Calculated properties

ωB97M-V//r²SCAN+rVV10 run on amorphous SiO2 film surface with an areal OH density of 4.1/nm², reaction Ru(tmm)(CO)3 → Ru(tmm)(CO)2* + CO (Ru(tmm)(CO)3 = tricarbonyl(trimethylenemethane)ruthenium) at a full inhibitor layer of HCOOH (bound by HCOOH + OH* → CHO2* + H2O; 4.1 per nm²), 1.45 nm² cell (remark: not checked against measurements; one patch of a glass that a learned potential made; the separated products may be too high; the slab has a lower form) finished: ΔE, separated reactants → separated products = 1.06 eV
rev-vdW-DF2 run on elementary step CH3C(O)N* + * → CH3CO* + N* on Co(0001) (remark: not checked against measurements) finished: ΔE_rxn (species adsorbed separately) = 0.17 eV
r²SCAN+rVV10 run on amorphous WO3 with 4.1 OH per nm² (a model of tungsten's native oxide), reaction BuSH → SBu* + H* (by S-H scission; BuSH = butanethiol), 1.46 nm² cell (remark: not checked against measurements; one patch of a glass that a learned potential made) finished: adsorbed-product state energy with respect to the isolated reactants = -0.39 eV
r²SCAN+rVV10//rev-vdW-DF2 run on elementary step SiH2N(CH3)2* + * → SiHN(CH3)2* + H* on Mo(111) (remark: not checked against measurements) finished: ΔE_rxn (species adsorbed separately) = -0.20 eV